First-principles data

r2SCAN with HSE06 band edges run on CoSn2 on F-terminated diamond(001) (remark: this method failed its lab check) finished: electron barrier height = 1.43 eV, hole barrier height = 3.87 eV
r2SCAN with HSE06 band edges run on film of Nb3Te on 4H-SiC(000-1) (remark: this method failed its lab check) finished: electron barrier height = 1.11 eV, hole barrier height = 2.03 eV